Simulation summary

| compound | system | method | force pulling the Cu atom back toward the surface at 98.34 fs [eV/Å] | force pulling the Cu atom back toward the surface at 122.34 fs [eV/Å] | force pulling the Cu atom back toward the surface at 158.34 fs [eV/Å] |
|---|---|---|---|---|---|
| initially clean Cu(111) with 6.1 O atoms added per nm² | recoil ejection of Cu from the surface, Cu launched straight out along the surface normal, E$_{recoil}$ = 7.139 eV, 9×Cu-Cu + 1×Cu-O bonds, 1.13 Å under the highest atom, A = 0.66 nm², T = 0 K, one run | r²SCAN molecular dynamics | 2.01 | 1.58 | 0.20 |